* Rh2Ca2O7 (space group Fd-3m, No. 227): r²SCAN plasma frequency 1.50 eV, rms Fermi velocity 1.45 ×10⁵ m/s, resistivity times mean free path 35.1 ×10⁻¹⁶ Ω m², spin polarisation of current -100 %
* CrMo14W (space group P4/mmm, No. 123): r²SCAN plasma frequency 5.43 eV, rms Fermi velocity 5.91 ×10⁵ m/s, resistivity times mean free path 10.9 ×10⁻¹⁶ Ω m², lowest plasma frequency 5.43 eV, highest plasma frequency 5.44 eV, resistivity times mean free path along best axis 10.8 ×10⁻¹⁶ Ω m²
* Cu5Pt5La2 (space group Pmmm, No. 47): r²SCAN plasma frequency 4.08 eV, rms Fermi velocity 5.16 ×10⁵ m/s, resistivity times mean free path 16.2 ×10⁻¹⁶ Ω m², lowest plasma frequency 3.42 eV, highest plasma frequency 5.14 eV, resistivity times mean free path along best axis 11.1 ×10⁻¹⁶ Ω m²
* SrRhPdSn2 (space group P4/nmm): r²SCAN plasma frequency 4.24 eV, rms Fermi velocity 5.39 ×10⁵ m/s, resistivity times mean free path 15.5 ×10⁻¹⁶ Ω m², lowest plasma frequency 2.81 eV, highest plasma frequency 4.80 eV, resistivity times mean free path along best axis 12.1 ×10⁻¹⁶ Ω m²
* NbSiTe (space group P4/nmm, No. 129): r2SCAN+rVV10 plasma frequency 3.45 eV, rms Fermi velocity 4.68 ×10⁵ m/s, resistivity times mean free path 20.2 ×10⁻¹⁶ Ω m², lowest plasma frequency 1.71 eV, highest plasma frequency 4.05 eV, resistivity times mean free path along best axis 14.7 ×10⁻¹⁶ Ω m²
* InPdCoZr (space group F-43m, No. 216): r²SCAN plasma frequency 3.43 eV, rms Fermi velocity 4.73 ×10⁵ m/s, resistivity times mean free path 20.2 ×10⁻¹⁶ Ω m²
* CoLa3Te (space group P6_3/m, No. 176): r2SCAN+rVV10 plasma frequency 2.04 eV, rms Fermi velocity 2.90 ×10⁵ m/s, resistivity times mean free path 37.2 ×10⁻¹⁶ Ω m², lowest plasma frequency 1.76 eV, highest plasma frequency 2.50 eV, resistivity times mean free path along best axis 23.3 ×10⁻¹⁶ Ω m²
* Ga4Au3Sr2Si2 (space group Cmmm, No. 65): r²SCAN plasma frequency 5.07 eV, rms Fermi velocity 7.98 ×10⁵ m/s, resistivity times mean free path 15.9 ×10⁻¹⁶ Ω m², lowest plasma frequency 3.27 eV, highest plasma frequency 6.00 eV, resistivity times mean free path along best axis 11.6 ×10⁻¹⁶ Ω m²
* ZrBaAs (space group P4/nmm, No. 129): r2SCAN+rVV10 plasma frequency 1.80 eV, rms Fermi velocity 3.11 ×10⁵ m/s, resistivity times mean free path 51.5 ×10⁻¹⁶ Ω m², lowest plasma frequency 1.76 eV, highest plasma frequency 1.82 eV, resistivity times mean free path along best axis 47.8 ×10⁻¹⁶ Ω m²
* Ta12V (space group R-3m): r²SCAN plasma frequency 2.77 eV, rms Fermi velocity 2.68 ×10⁵ m/s, resistivity times mean free path 20.6 ×10⁻¹⁶ Ω m², lowest plasma frequency 2.46 eV, highest plasma frequency 2.91 eV, resistivity times mean free path along best axis 19.2 ×10⁻¹⁶ Ω m²
* PtNi3O6 (space group P2_1/c, No. 14): r2SCAN+U plasma frequency 1.22 eV, rms Fermi velocity 1.37 ×10⁵ m/s, resistivity times mean free path 48.9 ×10⁻¹⁶ Ω m², lowest plasma frequency 1.07 eV, highest plasma frequency 1.39 eV, resistivity times mean free path along best axis 37.3 ×10⁻¹⁶ Ω m²
* GaZn6Ca2 (space group P-3m1, No. 164): r²SCAN plasma frequency 5.19 eV, rms Fermi velocity 7.46 ×10⁵ m/s, resistivity times mean free path 14.7 ×10⁻¹⁶ Ω m², lowest plasma frequency 5.01 eV, highest plasma frequency 5.53 eV, resistivity times mean free path along best axis 13.2 ×10⁻¹⁶ Ω m²